We ran DFT (LDA) on LuB2C in No. 55 and found that its density of electronic states g(E) within roughly 0.4 eV on either side of the Fermi level is 0.189 states/eV per atom.
We ran DFT-HSE06 on an Ag dopant on a Pd site (site 2 of 3) in lanthanum scandium palladium antimonide La2ScPd4Sb3 in No. 115 (25% Ag) and found that its density of electronic states g(E) within roughly 0.4 eV on either side of the Fermi level is 0.327 states/eV per atom.
We ran DFT-r2SCAN on a neutral Si vacancy in calcium indium silicide Ca5InSi2 in No. 69 (32-atom cell) and found that its density of electronic states g(E) within roughly 0.4 eV on either side of the Fermi level is 0.500 states/eV per atom.
When a neutral H interstitial defect in Ti3TaC2N2 in No. 166 (32-atom cell) is calculated with mBEEF, the density of electronic states g(E) within roughly 0.4 eV on either side of the Fermi level is 0.346 states/eV per atom.
We ran DFT-PBEsol on intermetallic Zr3Pd2In in No. 123 and found that its density of electronic states g(E) within roughly 0.4 eV on either side of the Fermi level is 0.890 states/eV per atom.
When a neutral Pd vacancy (8-fold site) in calcium scandium palladium arsenide Ca2ScPd3As4 in No. 115 (40-atom cell) is calculated with DFT-HSE06, the density of electronic states g(E) within roughly 0.4 eV on either side of the Fermi level is 0.337 states/eV per atom.
When Mo substituting for Nb (6-fold site) in Nb3B2 in P4/mbm (1 in 18) is calculated with optB88-vdW, the density of electronic states g(E) within roughly 0.4 eV on either side of the Fermi level is 0.311 states/eV per atom.
We ran optB88-vdW on the zirconium tin nitride Zr3SnN in No. 63 and found that its density of electronic states g(E) within roughly 0.4 eV on either side of the Fermi level is 0.518 states/eV per atom.